DFT results

We ran RPBE at r2SCAN's lattice on the Mg–H complex (Mg$_{\mathrm{In}}$–H$_{\mathrm{i}}$) in zincblende InP in F-43m, #216 (charge 0, C3v symmetry, local vibrational mode: the 2nd highest of 8, shared by the defect's H and Mg, 2-fold degenerate) (remark: the cell may be too small) and found that its harmonic wavenumber (64-site cell, one k-point) is 442 cm-1.
When the fragmentation of surface-bound SiI$_{3}$OH into surface-bound SiI$_{3}$ and OH on the silicon-terminated (10-11) face of MoSi$_{2}$ in its hexagonal form is calculated with harmonic transition-state theory on RPBE//rev-vdW-DF2 (remark: the surface itself rearranges; an adsorbate has partly split), the log10 of the backward rate constant in s⁻¹ (300 °C, per site at unit coverages) is -2.2.